Computed values

crystal & symmetry & case & theory & work function [eV] & experiment \\
\hline
Al₃As₂Bi(1 0 0) slab & I-4m2 & 6.2 Å thick film & LAK & 4.65 & - \\
Nb₂As₃P & - & slab model of the (010) surface, ≈8-Å-thick layer, indices in the ordered crystal's lattice basis & DFT (PBEsol) & 4.53 & - \\
W2MoSi6 & C2/m & (100) surface, 3.9 Å film & DFT (r2SCAN) & 4.79 & - \\
indium monobismuthide(0 0 1) slab & P4/nmm & 4.9 Å thick film & revPBE & 4.37 & - \\
MoAl5 & P6322 & (10-10) surface, 8.5 Å film & DFT (r2SCAN) & 4.15 & - \\
rock-salt ZnO & Fm-3m & (110) surface, 9.2 Å film & DFT (PBE) & 5.23 & ZnO (wurtzite, P63mc): work function = 4.5 eV (nominal, varies with doping and surface) \\
AlGaN2 & R-3m & (10-10) surface, 5.1 Å film & DFT (PBE) & 4.01 & - \\
B1 indium mononitride(0 0 1) slab & - & 4.6 Å thick film & DFT (PBEsol) & 4.30 & - \\